Computed values

LAK on r²SCAN geometries predicts that a Ga atom (neighbours O at 1.83, 1.87 and 1.92 Å; H at 1.60 Å; nearest metal In at 2.97 Å; 1.6 Å from the defect) at an O vacancy holding one H (charge +1; as H on metal; the missing O was bonded to 1 In, 1 Ga and 1 Zn; nearest metals Ga at 1.8 Å, In at 2.3 Å, Zn at 2.6 Å, Ga at 3.3 Å and Zn at 3.5 Å) in amorphous oxide with a metal composition of In:Ga:Zn = 2:1:1 (remark: such values missed their lab check; a learned potential made the glass) has a quadrupole coupling C_Q of ⁷¹Ga of 21.5 MHz and a field-gradient asymmetry η of 0.48.
r²SCAN+rVV10 gives a freestanding (111)-oriented Hf0.5Zr0.5O2 thin film 5 cation layers thick, cut from the ferroelectric orthorhombic Pca2_1 phase (polar c axis, alternating Hf and Zr planes, 1×2 supercell, 3 OH⁻ adsorbed on the positive surface and 3 H⁺ on the negative surface per 91 Å² cell) (remark: not checked against measurements; includes the effect of the field from its faces' net charge) an excess stress per face along the cell's 7.14 Å edge (positive if tensile) of 4.79 N/m, an excess stress per face perpendicular to the cell's 7.14 Å edge (positive if tensile) of 3.20 N/m and a magnitude of the shear excess stress per face along the cell's 7.14 Å edge of 0.18 N/m.
LAK on r²SCAN geometries predicts that an O atom (neighbours Zn at 1.88 Å (which has 2 O), Zn at 1.90 Å (4 O), In at 2.14 Å (5 O); 3.37 Å from the defect) at an O vacancy holding one H (charge 0; as H on metal; the missing O was bonded to 2 In, 1 Ga and 1 Zn; nearest metals Zn at 1.6 Å, In at 2.1 Å, In at 2.7 Å, Ga at 3.2 Å and Zn at 3.5 Å) in InGaZnO4 in a low-density amorphous state at 5.53 g/cm³ (remark: not checked against measurements; a learned potential made the glass; this form is never the stable one in HSE06) has an isotropic ¹⁷O hyperfine coupling of -39.1 MHz, a principal ¹⁷O hyperfine value (smallest in size) of -29.3 MHz, a principal ¹⁷O hyperfine value (middle in size) of -29.7 MHz and a principal ¹⁷O hyperfine value (largest in size) of -58.3 MHz.
PBEsol ΔSCF on r²SCAN+rVV10 geometries predicts that a C atom (in C4H10AlO; bonded to H, O and 2 C) of reacted AlMe2(OiPr) (split into C4H10AlO (on Ru) and CH3 (on Ru)) on bare Ru(0001) (coverage 0.99 per nm²) (remark: not checked against measurements; other products may be lower) has a core-level C 1s binding-energy shift (relative to C bonded to H, O and 2 C in gaseous AlMe2(OiPr), after adding the adsorbate-free surface's work function) of -0.84 eV.